First-principles data

Within SevenNet-l3i5 (machine-learned potential), PtCdIn8 (C222) (remark: without LO-TO splitting) is found to have a highest optical phonon frequency at Γ of 128 cm⁻¹.